Computed values

Within harmonic transition-state theory on rev-vdW-DF2, the reaction CCHCH2CCCHCHC* → CCH2CHC* + CCHCHC* on Rh(211) precovered with 5.6 O per nm² (1.07 nm² cell) (remark: this method missed its lab check on clean surfaces' barriers; the surface itself rearranges; the layer rearranges into a higher form than its reference, and a lower one may exist; the barrier may be too high, as the path starts above the reactants' lowest state; the saddle has no imaginary mode on a rigid slab; the search may have missed a lower arrangement of the layer) is found to have a log10 of the forward rate constant in s⁻¹ (200 °C) of -3.0, a log10 of the forward rate constant in s⁻¹ (300 °C) of -0.2 and a log10 of the forward rate constant in s⁻¹ (400 °C) of 1.8.